Calculated properties

## amorphous InGaZnO4 of low density (5.24 g/cm³), In atom (neighbours O at 2.03, 2.12, 2.17 and 2.32 Å; nearest metal Zn at 2.96 Å; 1.89 Å from the defect) with the most spin in its sphere at an O vacancy (charge +1; the missing O was bonded to 1 In and 3 Zn; nearest metals In at 1.9 Å, Zn at 2.3 Å, Zn at 2.3 Å, Zn at 2.5 Å and Ga at 3.8 Å)
HSE06 on r2SCAN geometries results
remark: a learned potential made the glass; this form is never the stable one in HSE06
s-orbital spin population in the atom's PAW sphere: 0.121 electrons
α minus β p-electron population in the atom's PAW sphere: 0.068 electrons
d contribution to the atomic spin moment inside the PAW sphere: 0.006 electrons